Crystal  Theory  Remark  Result
scission of a ring bond in cyclo[CCHCHCHCH]*, yielding CHCHCHCCH*, on Ru(10-11)  harmonic transition-state theory on RPBE//rev-vdW-DF2  -  log10 of the rate constant of the forward reaction in s⁻¹ at 200 °C 8.4; log10 of the rate constant of the forward reaction in s⁻¹ at 300 °C 9.2; log10 of the rate constant of the forward reaction in s⁻¹ at 400 °C 9.8; log10 kb(300 °C) in s⁻¹, backward reaction 4.7
the reaction Al(CH3)Br* → AlBr* + CH3* on Mo(321)  harmonic transition-state theory on rev-vdW-DF2  this method missed its lab check on barriers; further bonds break past the saddle  log10 of the rate constant of the forward reaction in s⁻¹ at 200 °C 12.2; log10 of the rate constant of the forward reaction in s⁻¹ at 300 °C 12.3; log10 of the rate constant of the forward reaction in s⁻¹ at 400 °C 12.4; log10 of the backward rate constant in site⁻¹ s⁻¹ at 300 °C and unit coverages 4.3